Formula & Space group & Case & Functional & Remark & Result \\
\hline
hexagonal-diamond Ge & P63/mmc & - & HSE06 & - & calculated maximum gap around the Fermi energy 0.403 eV; calculated energy gap between occupied and unoccupied states 0.403 eV \\
Zr6TiV3Ag2 & I4mm & - & GGA-PBEsol & doubtful & theoretical density 7.172 g/cm³; nearest-neighbor distance averaged over all atoms 2.861 Å; unit cell dimension a 4.572 Å; unit cell dimension c 21.35 Å; average distance d_avg from Ti to the 12 nearest atoms 3.000 Å; average distance d_avg from V to the 12 nearest atoms 2.972 Å \\
orthorhombic Zr2Nb2BiSb & No. 63 & - & GGA-PBEsol & - & B0 129 GPa \\
tetragonal Ca5ZnIn4 & No. 123 & (110) facet, thickness t = 5.3 Å & HSE06 & doubtful: the cells may differ in a second way, such as a distortion that only some of them made, so their differences needn't come from the stated change & electronic density of states near the Fermi level (within about 0.2 eV) 0.486 states/eV per atom \\
tetragonal CoPt & No. 129 & (110) facet, thickness t = 7.6 Å & PET-OMat-S (machine-learned potential) & - & surface energy 2.1 J/m² \\
monoclinic Sc4BiSe2 & No. 11 & substitutional Sn impurity at the Bi site, site fraction 1/4 & r²SCAN & - & electronic density of states near the Fermi level (within about 0.4 eV) 0.624 states/eV per atom \\
orthorhombic ordered Zr0.25Ti0.75Ni2 & No. 71 & - & GGA-PBEsol & doubtful: the cell and its end members may not have kept one structure & TiNi2–ZrNi2 mixing energy (I4/mmm endmembers as reference) 12.80 meV per atom \\
monoclinic Sr3Pd8Au & No. 12 & neutral Sr antisite on the Pd site (7-fold site), 36-atom supercell & r²SCAN & - & electronic density of states near the Fermi level (within about 0.4 eV) 0.453 states/eV per atom \\